DFT results

We ran r2SCAN+rVV10 on C14H14AgN5O3 (P2/c) and found that its E_form is -0.03 eV/atom.
When PtRhTe2 (R3m) is calculated with r2SCAN+rVV10, the E_form is -0.27 eV/atom.
When Ba2Au4SnGe3 (P-4m2) is calculated with r2SCAN meta-GGA, the E_form is -0.55 eV/atom.
We ran r2SCAN meta-GGA on Pd2AuSi4 (R-3m) and found that its E_form is -0.14 eV/atom.
When La3Pd2Ga9 (Immm) is calculated with r2SCAN meta-GGA, the E_form is -0.72 eV/atom.
We ran r2SCAN+U on Gd2Mn2O7 (Fd-3m) and found that its E_form is -2.83 eV/atom.
When LaBiOTe2 (P4/nmm) is calculated with r2SCAN+rVV10, the E_form is -1.74 eV/atom.
We ran r2SCAN meta-GGA on TiNbCP (P-3m1) and found that its E_form is -1.03 eV/atom.